{"compound": "tetragonal Ba3O6Zr2", "space_group": "No. 139", "method": "r²SCAN", "Im ε_inter at ħω = 3 eV": 1.0, "Im ε_inter at ħω = 5 eV": 2.6}
{"compound": "triclinic Cu2NiZn9", "space_group": "No. 2", "method": "r²SCAN", "average Ni Bader charge [e]": -0.33, "average Cu Bader charge [e]": -0.18, "average Zn Bader charge [e]": 0.08}
{"compound": "tetragonal Bi2CdCs2Mg", "space_group": "No. 115", "method": "r2SCAN+rVV10", "absolute value of the nuclear quadrupole coupling constant of magnesium [MHz]": 0.316, "highest-frequency Mg NQR line [MHz]": 0.095, "Vzz(Cd) [×10²¹ V/m²]": 0.94, "asymmetry parameter of the electric field gradient at Cd": 0.00, "Vzz(Bi) [×10²¹ V/m²]": -21.0, "asymmetry parameter of the electric field gradient at Bi": 0.79}
{"compound": "rhombohedral Nb2Ru3Sn2", "space_group": "No. 160", "method": "r²SCAN", "conduction-band density-of-states effective mass [mₑ]": 0.68, "effective density of states for electrons at room temperature [cm^-3]": 1.4e+19, "spacing of the two lowest CBs [eV]": 0.75, "mh [mₑ]": 0.76, "valence-band density-of-states effective mass [mₑ]": 1.3, "effective density of states in the valence band at room temperature [cm^-3]": 3.9e+19}
{"compound": "tetragonal BaF5La", "space_group": "No. 123", "method": "r2SCAN shifted to the HSE06 gap", "photon energy at which the direct absorption coefficient reaches 1 μm⁻¹ [eV]": 8.14, "theoretical blueshift of the absorption onset from the bandgap [eV]": 0.05, "photon energy at which the direct absorption coefficient reaches 10 μm⁻¹ [eV]": 8.31, "absorption coefficient at 589 nm from direct transitions [per μm]": 0.00, "ideal PCE at 0.5 μm absorber thickness (direct transitions only) [%]": 0.0}
{"compound": "rhombohedral CuGa2PdSc4", "space_group": "No. 166", "method": "r²SCAN", "L* value": 71, "CIELAB a* (+ red, − green)": 0.00, "CIELAB b*": 5, "CIELAB chroma": 5}
{"compound": "tetragonal AgGaMg2Te4", "space_group": "No. 121", "method": "r2SCAN+rVV10", "bulk elastic modulus [GPa]": 43}
{"compound": "triclinic CaMg(HAsO4)2·2H2O", "space_group": "No. 2", "method": "r2SCAN+rVV10", "Vzz(Ca) [×10²¹ V/m²]": 2.59, "asymmetry parameter of the electric field gradient at Ca": 0.86, "absolute value of the nuclear quadrupole coupling constant of calcium [MHz]": 2.56, "highest-frequency Ca NQR line [MHz]": 0.505, "Vzz(Mg) [×10²¹ V/m²]": 1.01, "asymmetry parameter of the electric field gradient at Mg": 0.44}
{"compound": "monoclinic FePt6V3", "space_group": "No. 11", "method": "r²SCAN", "magnetic moment on the iron atom [Bohr magnetons]": -3.22}
{"compound": "monoclinic SSr4Te3", "space_group": "No. 13", "method": "r2SCAN+rVV10", "electron effective mass at 3° from [101] [mₑ]": 0.36, "electron effective mass me* along the b direction [mₑ]": 0.38, "electron effective mass at 3° from [10−1] [mₑ]": 0.40}
{"compound": "monoclinic arsenic nitride", "space_group": "No. 12", "method": "r2SCAN+rVV10", "average volume of arsenic atoms by Bader partitioning [Å³]": 28.1, "average volume of nitrogen atoms by Bader partitioning [Å³]": 18.7}
{"compound": "Tl2GaAlS4", "space_group": "I-4", "method": "r2SCAN+rVV10", "nearest-neighbour Al–S distance [Å]": 2.26, "nearest-neighbour Ga–S distance [Å]": 2.28, "nearest-neighbour Tl–S distance [Å]": 3.14}
{"compound": "tetragonal AlPt4Si", "space_group": "No. 123", "method": "r²SCAN", "average volume of platinum atoms by Bader partitioning [Å³]": 20.6, "average volume of aluminum atoms by Bader partitioning [Å³]": 4.1, "average volume of silicon atoms by Bader partitioning [Å³]": 7.5}
{"compound": "orthorhombic La3S4Y", "space_group": "No. 65", "method": "r²SCAN", "Vzz(Y) [×10²¹ V/m²]": 0.59, "asymmetry parameter of the electric field gradient at Y": 0.19}
{"compound": "monoclinic MnPt2Rh8", "space_group": "No. 12", "method": "r²SCAN", "3d-projected local density of states at the Fermi level per eV per manganese atom": 0.64, "4d-projected local density of states at the Fermi level per eV per rhodium atom": 1.33, "5d-projected local density of states at the Fermi level per eV per platinum atom": 0.94}
{"compound": "Mg3Cu2", "space_group": "R-3", "method": "r²SCAN", "absorption cross section per unit volume of a small sphere in water from 400 to 700 nm [μm²/μm³]": 10, "absorption cross section per unit volume of a small sphere in water from 700 to 1350 nm [μm²/μm³]": 1.3}